First-principles data

Q: What does DFT (LDA) give for berndtite (SnS₂) [#164]?
A: The electronic permittivity is 8.92.
As measured, it has an electronic permittivity of 7.6 (in the basal plane, infrared reflectivity).